DFT results

compound & space group & method & remark & alloy formation enthalpy from the P4/mmm parent compounds Sc$_{3}$ZnAl$_{2}$ and Sc$_{3}$ZnIn$_{2}$ [meV/atom] \\
\hline
Sc$_{6}$Zn$_{2}$AlIn$_{3}$ intermetallic & #107 & DFT (LDA) & doubtful: it includes the strain energy of another functional's geometry & 6.428 \\